Task: estimate the r2SCAN+rVV10 shifted to the HSE06 gap result for Sr5Sb2O2 (space group Ima2, #46).
Answer: calculated onset above band gap 0.05 eV, onset of direct absorption at 10 per μm 2.26 eV, direct absorption at 589 nm 4.8 per μm and efficiency of an ideal solar cell 0.5 μm thick by direct absorption 21.1 %